Computed values

Crystal; Space group; Theory; Film's extinction coefficient k at 248 nm; Film's refractive index n at 248 nm
Ti₃ON; R3c, no. 161; r2SCAN, with independent particles; 2.17; 1.52
Mn₂Pd₄AlSn; R-3m, no. 166; r2SCAN, with independent particles; 2.16; 1.96
Fe₄GeAs₃; Pm, no. 6; r2SCAN, with independent particles; 2.77; 2.40
SrZrTeO6; P312; r2SCAN with the gap of HSE06, with independent particles; 0.01; 2.10
Ruddlesden-Popper Ba₂RuO₄; -; r2SCAN, with independent particles; 0.52; 2.38
ScZrPb; P4/nmm; r2SCAN, with independent particles; 2.33; 2.25
Tb₂O₂Te; I4/mmm, no. 139; r2SCAN with the gap of HSE06, with independent particles; 1.47; 2.93
YRh₃B₂; P6/mmm, no. 191; r2SCAN, with independent particles; 1.94; 2.07